Calculated properties

| Crystal | Space group | Theory | Result | lab value |
|---|---|---|---|---|
| AgSe4Sr2Y | C2/m, No. 12 | r²SCAN | ρ 5.22 g/cc; decomposition energy (negative if stable) 57 meV/atom; crystal binding energy relative to isolated atoms 4.44 eV per atom | - |
| Cu2Mo3Nb7Ti6 | P4mm, No. 99 | PET-MAD, harmonic, on a structure that the potential relaxed and DFT didn't | lowest zone-center optical phonon frequency (MLIP, imaginary shown as negative) 15 cm⁻¹; highest Γ-point phonon frequency without LO-TO splitting (machine-learning potential) 256 cm⁻¹; minimum phonon frequency over cell-doubling q-points with a machine-learned interatomic potential (negative values denote imaginary frequencies) 7 cm⁻¹; wavenumber of the largest imaginary mode from a machine-learned force field (written as negative, 0 if absent) 0 cm⁻¹; MLIP maximum phonon frequency 256 cm⁻¹; first moment of the normalised phonon DOS from a machine-learned potential 157 cm⁻¹ | - |
| NiV(OH)6 | R3 | r2SCAN+U+rVV10 | calculated energy band gap 1.36 eV | - |
| Cs2Zn3TeS3 | C2 | r2SCAN+rVV10 | magnetic moment 0.00 Bohr magnetons per atom | - |
| SrNiF6 | R-3 | r2SCAN+U | magnetic moment 0.00 Bohr magnetons per atom | - |
| Al2BaTe4 | I422, No. 97 | r2SCAN+rVV10 | ρ 4.74 g/cc; decomposition energy (negative if stable) 9 meV/atom; crystal binding energy relative to isolated atoms 3.87 eV per atom | - |
| RaBaTi2S6 | P3m1 | r²SCAN | ΔE_f -1.94 eV per atom | - |
| Na2S | Pmm2 | r²SCAN | ρ 1.81 g/cc; crystal binding energy relative to isolated atoms 2.88 eV per atom | Na2S (Fm-3m): density = 1.856 g/cm³ (293 K), cohesive energy = 2.94 eV per atom (heats of formation) |
| Ca2Bi2TeCl5 | R-3m | r2SCAN+rVV10 | ρ 4.48 g/cc; decomposition energy (negative if stable) 31 meV/atom; crystal binding energy relative to isolated atoms 3.73 eV per atom | - |
| NaCuO2 | P4/mmm | GGA-PBE | ΔE_f -0.75 eV per atom | - |
| GeLiSe3Sr | P-31m, No. 162 | HSEsol | ΔE_f -1.22 eV per atom | - |
| Cl6Cs2MnRb | P-1, No. 2 | r2SCAN+rVV10 | ρ 3.32 g/cc; decomposition energy (negative if stable) 17 meV/atom; crystal binding energy relative to isolated atoms 3.39 eV per atom | - |
| tetragonal hafnium dioxide | - | GGA-PBEsol | ρ 10.64 g/cc | HfO2 (tetragonal, P42/nmc): density = 10.1 g/cm³ |
| CsNiO2 | I-42d, No. 122 | r²SCAN | volume 17.5 Å3/atom | - |
| potassium bisulfide | P21/m, No. 11 | r²SCAN | magnetic moment 0.00 Bohr magnetons per atom | - |
| Mn2FeCo2 | I4/mmm | r²SCAN | ΔE_f -0.21 eV per atom | - |
| RbCdClF2 | P4mm | HSE06 | magnetic moment 0.00 Bohr magnetons per atom | - |
| H3Mn3NS3 | P21/m, No. 11 | r2SCAN+rVV10 | magnetic moment 0.00 Bohr magnetons per atom | - |
| L12 Rh3V | - | r²SCAN | modulus of rigidity 170.5 GPa; elastic modulus (E) 425 GPa | - |
| CuNi5Te2 | I4/mmm, No. 139 | GGA-PBE | ρ 7.63 g/cc; decomposition energy (negative if stable) 39 meV/atom; crystal binding energy relative to isolated atoms 4.08 eV per atom; D(E_F) 1.28 per eV per atom | - |
| C2LiO2 | C2/m, No. 12 | r²SCAN | ΔE_f -1.12 eV per atom | - |
| Ca5MgB2N6 | Cmmm | the RPA on formation and cohesion (on PBEsol's orbitals) | RPA-calculated E_form -1.08 eV per atom; cohesive energy in the random-phase approximation 4.57 eV per atom | - |
| VSe2I2 | C2/m | HSE06 | calculated E_g (direct) 2.04 eV | - |
| Al3Pd2Ti | P4/mmm, No. 123 | r²SCAN | ρ 6.37 g/cc; decomposition energy (negative if stable) 32 meV/atom; crystal binding energy relative to isolated atoms 4.69 eV per atom; D(E_F) 0.38 per eV per atom | - |